Computed values

NaHSe (space group R3m) by PBEsol+SOC => calculated minimum direct energy gap 2.249 eV
PbMn$_{2}$I$_{6}$ (space group C2/m, No. 12) by HSE => calculated bandgap energy 3.30 eV
ordered Ge$_{0.5}$Sn$_{2.5}$C (space group Pmm2, No. 25) by HSE => heat of formation 0.65 eV per atom
beta-ErH2 (space group Fm-3m), -2% biaxial strain in the (110) plane by SevenNet-0 (machine-learned potential) => strain energy per atom 3.495 meV/atom, average in-plane normal stress (+ tensile, − compressive) -2.489 GPa
Y$_{6}$Ge$_{3}$Se$_{2}$S (space group C2/m, No. 12), +0.75% (001) biaxial strain by GGA-PBEsol (remark: without LO-TO splitting) => ω$_{max}$(Γ) 223 1/cm
Mg4SnSe2Te3 (space group R3m) by BEEF-vdW => atomic volume 26.1 Å³ per atom
Cd2GeTe4 (space group I-4) by r2SCAN+rVV10 => calculated minimum direct energy gap 0.907 eV
BaIrNiAu (space group R3m, No. 160) by LDA => heat of formation -0.11 eV per atom
ordered CdS$_{0.5}$Se$_{0.5}$ (space group I4$_{1}$/amd, No. 141), +1.5% (001) biaxial strain, out-of-plane dimension fixed by HSE => calculated minimum direct energy gap 1.372 eV, strain energy per atom 4.880 meV/atom, average in-plane normal stress (+ tensile, − compressive) 2.308 GPa
Ba$_{2}$Pb$_{3}$SnS$_{6}$ (space group C2, No. 5) by HSE (remark: doubtful: the cell and its end members may not have kept one structure) => mixing enthalpy with respect to C2/m Ba$_{5}$SnS$_{6}$ and C2/m Pb$_{5}$SnS$_{6}$ -3.177 meV/atom
Cs$_{3}$TaS$_{2}$Po$_{2}$ (space group Fmm2, No. 42) by r²SCAN => calculated minimum direct energy gap 2.029 eV
AuAg$_{2}$Sn (space group P3m1, No. 156) by PET-OMat-S (machine-learned potential) => atomic volume 20.1 Å³ per atom
HfWSi (space group Pnma) by SG4 => atomic volume 16.2 Å³ per atom
Pd$_{2}$In$_{2}$Sn (space group P$\bar{3}$m1, No. 164) by PET-MAD-S 1.6 (machine-learned potential) => lowest q = 0 optical phonon frequency ν$_{opt}$ (minus sign if imaginary) 74.33 1/cm
ordered Sc$_{0.5}$In$_{0.25}$Al$_{0.25}$N (space group R$\bar{3}$m, No. 166) by mBJ => calculated minimum direct energy gap 2.972 eV
TlGa3Al2N6 (space group P3m1) by SevenNet-0 (machine-learned potential) => Voigt–Reuss–Hill shear modulus 73.04 GPa, Hill-averaged Young's modulus 190.2 GPa, C$_{11}$ 265.8 GPa, C$_{12}$ 117.5 GPa, C$_{13}$ 92.79 GPa, C$_{33}$ 302.5 GPa